DFT results

At the PBEsol level, MnP-type PdSi (under biaxial strain of -2% in the (001) plane) shows a DOS near E_F (about ±0.2 eV) of 0.278 states/eV per atom, an E_strained − E_unstrained of 8.566 meV atom⁻¹ and a mean in-plane stress σ_∥ (positive = tensile) of -4.752 GPa.

At the rSCAN level, RuPt in P4/mmm (+6.75% shear strain between [100] and [001]) shows a DOS near E_F (about ±0.2 eV) of 1.376 states/eV per atom and a Fermi velocity averaged over the Fermi surface of 4.846 10⁵ m/s.